formula & space group & case & method & remark & result \\
\hline
Si0.5Ge0.5(100)-2×1 capped with one F per dimer atom & - & etch step (*Si)SiF3 + F2(g) → *SiF + SiF4(g) (F2 breaking the last Si-Si back bond; once the site has reacted with 2 F2), at a site where one Si atom starts bonded to F at 1.56, F at 1.59, F at 1.60, Si at 2.34 Å, 1.22 nm² cell & ωB97M-V//r2SCAN+rVV10 & not checked against measurements; one random arrangement of the alloy & adsorption energy before reaction (negative if bound) -0.13 eV; reaction energy (from the separated reactants to the separated products) -7.66 eV \\
the Σ13 (510)[001] symmetric tilt grain boundary in rock-salt MgO & - & - & r²SCAN & from thin grains and few k-points, so it can be tenths of an eV off & highest occupied level relative to the bulk valence band maximum 0.02 eV; lowest empty level relative to the bulk conduction band minimum -1.56 eV \\
In-Ga-Zn oxide (amorphous, 1:1:4 metal atomic ratio) & - & O atom (bonded to 1 Ga and 2 Zn; 3.94 Å from the defect) at an O vacancy (charge +2; the missing O was bonded to 1 In and 3 Zn; nearest metals Zn at 1.9 Å, Zn at 2.1 Å, In at 2.2 Å, Zn at 2.5 Å and Zn at 3.6 Å) & r²SCAN & not checked against measurements; a learned potential made the glass; without the cell's charged background, about 0.2 eV higher per unit of positive charge; with the core hole its sign may differ & initial-state O 1s binding-energy shift (relative to its element's mean in the defect-free film) -0.39 eV; initial-state O 1s binding-energy shift (relative to the same atom without the defect) 0.09 eV \\
hydroxylated m-HfO2(-111) with 2.3 terminal and 2.3 bridging OH groups per nm² & - & band of the O-H stretch of hydrogen-bonded OH bonded to two Hf (2 modes per cell) at the reacting site before the step O-H* + Hf(OMe)4 → O-Hf(OMe)3* + MeOH, 1.3 nm² cell & rev-vdW-DF2 & - & mean length of the stretching bonds 1.012 Å \\
InP & - & Sn_i diffusion, path: the lowest for long-range travel, charge +2 & r²SCAN & a rival form or path lies close; this method missed its lab check & migration volume (positive if pressure raises the barrier) -0.8 Å³; slope of the migration barrier with tensile biaxial strain in the (001) plane (minimum over orientations) -48 meV/%; slope of the migration barrier with tensile biaxial strain in the (001) plane (maximum over orientations) 49 meV/%; slope of the migration barrier with tensile strain under uniaxial stress along [110] (minimum over orientations) -82 meV/%; slope of the migration barrier with tensile strain under uniaxial stress along [110] (maximum over orientations) 72 meV/% \\
aqueous cleavage of the Sb-O bond of Sb(OH)2-OSb(OH)2 (a cluster model of the native oxide of a III-V compound of Sb) by F⁻ & - & 3 further explicit waters, etchant at 1 mol/L, associative path & ωB97M-V/C-PCM//B3LYP-D4 & this method missed its lab check & Gibbs energy barrier at 25 °C (largest rise from the reactants or any minimum reached first) 43.7 kJ/mol; log10 of the Eyring rate per bond in s⁻¹ (25 °C, 1 mol/L of etchant) 5.1 \\
bare Ir(111) & - & W atom (in C4O4W; bonded to 4 C, and to 3 Ir of the surface) of reacted W(CO)6 (split into C4O4W (on Ir) and 2 × CO (on Ir)), coverage 0.98 per nm² & RPBE ΔSCF on r2SCAN+rVV10 geometries & its lab check passed, but had no case like this; its calibration, in a metal, may not carry over; other products may be lower; less sure for a transition metal in a compound & core-level W 4f7/2 binding energy (from the Fermi level, calibrated to one measured line) 31.00 eV \\
baddeleyite (ZrO2) & - & pair made of Si on the Zr site and a H interstitial defect, in its lowest form at each charge & DD-r2SCAN & not checked against measurements & lowest principal value of the elastic dipole (positive if it expands the crystal) (charge +1, Fermi level at the valence band top) -3.1 eV; middle principal value of the elastic dipole (positive if it expands the crystal) (charge +1, Fermi level at the valence band top) 5.4 eV; highest principal value of the elastic dipole (positive if it expands the crystal) (charge +1, Fermi level at the valence band top) 13.5 eV \\
near-interfacial O_i defect in a SiO2/Si3N4 stack & - & 5.5 Å into the amorphous SiO2 from interface 1, bonded to 2 Si at charge 0, bonded to 2 Si at charge -2 & HSE06 & one site in one model; a metastable level; the defect moves or rebonds away from this site; this method missed its lab check & transition level above valence band of amorphous Si3N4 (0/-1) 1.70 eV; transition level below conduction band of amorphous Si3N4 (0/-1) 2.74 eV; transition level above valence band of amorphous SiO2 (0/-1) 4.09 eV; transition level below conduction band of amorphous SiO2 (0/-1) 3.38 eV \\
a Si dangling bond (backed by two N and one O) with added H near the interface of Si4O5N2 on Si(001) & - & 4.1 Å into the amorphous Si4O5N2 from interface 1 & HISS & one site in one model; a lower structure may be missing; not checked against measurements & binding energy (positive if bound) relative to a free H atom (charge 0 before and after) 3.03 eV; binding energy (positive if bound) relative to a free H atom (Fermi level at the VBM of Si) 2.98 eV; binding energy (positive if bound) relative to a free H atom (Fermi level at mid-gap of Si) 3.03 eV; binding energy (positive if bound) relative to a free H atom (Fermi level at the CBM of Si) 3.03 eV \\
the gas-phase dissociative ionization e⁻ + TiClBr2 → TiBr2 + Cl⁺ + 2 e⁻ & - & - & r2SCAN-D4//ωB97X-D3(BJ) & not checked against measurements & thermochemical threshold energy at 0 K 17.68 eV \\
aqueous half-reaction [SnCl4(H2O)2] + 2 e⁻ ⇌ [SnCl4]²⁻ + 2 H2O & - & - & PBE0-D3(BJ)/SMD//B3LYP-D4 with no outer waters and a literature proton hydration energy & the same calculation in ωB97M-V/SMD missed its lab check; the method's mean absolute error on like measurements is 0.38 V & standard reduction potential vs SHE 0.17 V \\
HfSiO4 & No. 141 & pair made of F on the O site and a H interstitial defect, in its lowest form at each charge & HSE06 & the pair may not be bound; not checked against measurements & transition level above valence band (+2/0) 3.95 eV; pressure coefficient of the transition level's height above the valence band (+2/0) -4 meV/GPa; pressure coefficient of the transition level's depth below the conduction band (+2/0) 28 meV/GPa \\
amorphous Si3N4 with 4.3 NH2 and 4.3 NH per nm² & - & (cyclopentadienyl)tris(dimethylamido)hafnium adsorbed on a full inhibitor layer of trichloro(propyl)silane (bound by Si(nPr)Cl3 + H* → SiC3H7Cl2* + HCl; 2.6 per nm²), 1.16 nm² cell & HSE06-D3(BJ)//r2SCAN+rVV10 & not checked against measurements; one patch of a glass that a learned potential made; the slab has a lower form & molecular adsorption energy (negative if bound) -0.83 eV \\
amorphous In-Ga-Zn oxide (In:Ga:Zn = 5:1:3) & - & In atom (bonded to 6 O at 2.05 to 2.56 Å), defect-free, quenched sample 2 & HSE06 on r2SCAN geometries & such values missed their lab check, which had only other elements; a learned potential made the glass & quadrupole coupling C_Q of ¹¹⁵In -207 MHz \\
clean (110) surface of tungsten & - & reaction HfCp(NMe2)3 → C11H22HfN3* + H* (by C-H scission; HfCp(NMe2)3 = (cyclopentadienyl)tris(dimethylamido)hafnium) at a full inhibitor layer of butylamine (bound by BuNH2 → C4H10N* + ½ H2; 6.1 per nm²), less one molecule per cell,, 1.48 nm² cell, gas at 10 Pa & transition-state theory on rev-vdW-DF2//r2SCAN+rVV10 & not checked against measurements; from a constrained structure, not a true saddle; the final products' energy is unknown; the inhibitors move aside, over an unknown barrier; with estimated vibrations & log10 of the net rate per site in s⁻¹, ignoring competing reactions (150 °C) -68.1; log10 of the net rate per site in s⁻¹, ignoring competing reactions (250 °C) -56.5; log10 of the net rate per site in s⁻¹, ignoring competing reactions (350 °C) -48.5 \\